Calculated properties

formula; space group; system; functional; result
LuBiSe₂; R-3m; -; r2SCAN+rVV10; bulk modulus 53 GPa
La2AlTe; Cmcm; -; r2SCAN+rVV10; "shear modulus 30 GPa; Young's modulus 76 GPa"
Hg2CdTe3; Imm2; -; HSE; calculated least direct gap 0.47 eV
Ni₇InAs₂; I4/mmm; -; r²SCAN; bulk modulus 171 GPa
Ru₂TaGe; I4/mmm; -; r²SCAN; volume 14.7 Å³/atom
CaTiGeO₅; C2/c; -; r²SCAN; energy of formation -2.86 eV/atom
Cu₂ZnGeTeS₃; P1; temperature: 300; GGA-PBEsol; lattice thermal conductivity along c at 300 K by the Boltzmann equation in PBEsol 7.07 W/(m K)
Mg(OH)F; Pnma; -; strained cells' levels (r2SCAN, without spin-orbit coupling); holes' deformation potential 1.6 eV